Computed values

compound, space group, case, theory, remark, result
CrWCo10, Cm, -, DFT-r2SCAN, doubtful, mean interatomic distance between chromium and its 12 nearest neighbouring atoms 2.525 Å; mean interatomic distance between tungsten and its 12 nearest neighbouring atoms 2.553 Å
NbW3S8, R-3m, -, GFN1-xTB (tight binding), -, electronic density of states near the Fermi level (within about 0.4 eV) 0.502 states/eV per atom
Mn7RuN8, P4/mmm, far pair, DFT-r2SCAN, not the ground state, minimum Ru–Ru separation 4.228 Å
MnB, Cmcm, "(001) surface, 4.4 Å film", DFT-r2SCAN, -, magnetization M 1.21 Bohr magnetons per atom
Ba8Au2P, C2/m, "(100) surface, 6.6 Å film", DFT-HSE06, -, electronic density of states near the Fermi level (within about 0.2 eV) 1.121 states/eV per atom
La3Bi2S, P-3m1, "Se(S) defect, 1 in 4", r2SCAN+SOC, doubtful: it includes the strain energy of another functional's geometry, ΔE_sub 0.19 eV
Ce2Br5, P21/m, -, HISS, doubtful, calculated Eg 0.80 eV
In2S3 (diindium trisulfide), P-1, "P(S) defect (site 1 of 3), 1 in 18", DFT-r2SCAN, doubtful, net spin magnetization integrated over the cell 0.998 Bohr magnetons
Ta2MoGa2, P4/mbm, "(100) surface, 13.4 Å film", DFT-PBEsol, -, work function Φ 4.53 eV
CaMg2Cu2, I4/mmm, "Zn(Cu) defect, 1 in 10", DFT-PBEsol, -, electronic density of states near the Fermi level (within about 0.4 eV) 0.481 states/eV per atom
Ta2WMo3N4, P4mm, "O substituting for N (site 2 of 4), 1 in 16", DFT-PBEsol, -, electronic density of states near the Fermi level (within about 0.4 eV) 0.323 states/eV per atom
Hf5ZrRu6, Cmmm, "Ru(Hf)^{0} defect (site 2 of 3), 36-atom cell, from the pure elements", DFT-HSE06, doubtful: it includes the strain energy of another functional's geometry, formation energy E_f 3.64 eV
HfNiSi3, Cmmm, -, vdW-DF2, -, calculated Eg 0.00 eV
bcc gold, -, "Sc(Au) defect, 1 in 32", HISS, -, electronic density of states near the Fermi level (within about 0.4 eV) 0.217 states/eV per atom
Y3AuZn2 (11-20) surface, P-3m1, 12.5 Å film, DFT-r2SCAN, -, work function Φ 3.58 eV
KInGe2O6, C2/c, "P(O) defect (site 2 of 3), 1 in 24", DFT-PBEsol, -, net spin magnetization integrated over the cell 1 Bohr magnetons; largest atomic spin magnetic moment 0.398 Bohr magnetons